First-principles data

MACE-MPA-0 (machine-learned potential) gives NbIrSi [P-62m] a bulk modulus of 259 GPa.
MACE-MPA-0 (machine-learned potential) gives CoSnAl$_2$ [Cmcm] a bulk modulus of 107 GPa.
PET-MAD-S 1.6 (machine-learned potential) predicts that Au6CdBi [Pmm2] has a bulk modulus of 111 GPa.
DFT (r2SCAN) gives Pb$_2$IrBiO$_6$ [R-3] a bulk modulus of 119 GPa.
MACE-MPA-0 (machine-learned potential) gives Cu4CdSi2S7 [C2] a bulk modulus of 73 GPa.
PET-OMat-S (machine-learned potential) predicts that Pt$_2$Ag [I4/mmm] has a bulk modulus of 176 GPa.
DFT (PBEsol) predicts that Mn6CO2 [P-31m] (at 10 GPa) has a bulk modulus of 203 GPa.
MACE-MPA-0 (machine-learned potential) gives CoAu$_7$Si$_2$ [I4/mmm] a bulk modulus of 117 GPa.
GFN1-xTB (tight binding) predicts that WSnPt$_2$S$_8$ [C2/m] has a bulk modulus of 31 GPa.
SevenNet-l3i5 (machine-learned potential) predicts that CuZnAlSe$_3$ [Cm] has a bulk modulus of 61 GPa.
SevenNet-0 (machine-learned potential) predicts that BaBiPO$_6$ [P312] has a bulk modulus of 86 GPa.
DFT (PBEsol) gives Sc4MoIr3 [I4/mmm] a bulk modulus of 161 GPa.
DFT (r2SCAN) predicts that MgPd$_5$Zn$_2$ [I4/mmm] has a bulk modulus of 149 GPa.
MACE-MPA-0 (machine-learned potential) gives BaRhO6Br [P312] (on the lattice of BaRhO6I) a bulk modulus of 60 GPa.
DFT (PBEsol) predicts that Y$_4$STe$_5$ [C2/m] has a bulk modulus of 35 GPa.
rVV10 gives HgMoO$_4$ [C2/c] (fixed MnMoO$_4$ cell) a bulk modulus of 136 GPa.